Simulation summary

crystal  system  functional  remark  result
Zn_Cu substitutional defect at the (101) symmetric [010]-tilt grain boundary in θ-CuAl2  one segregated atom for every 0.92 nm² of boundary  PBEsol  not checked against measurements; a lower structure of the clean boundary exists  minimum segregation energy over all sites, relative to a substitutional site in bulk CuAl2 (negative if bound) -0.01 eV
the Σ3 (33-1)/(1 1 13)[1-10] asymmetric tilt grain boundary in fcc Cu  -  r²SCAN + Landauer transport  this method missed its lab check  area-normalized resistance 0.114 fΩ m²; average reflection probability R for electrons incident from the (33-1) grain 13.2 %; average reflection probability R for electrons incident from the (1 1 13) grain 9.85 %; ballistic Landauer conductance per unit area 1.005 ×10¹⁵ S/m²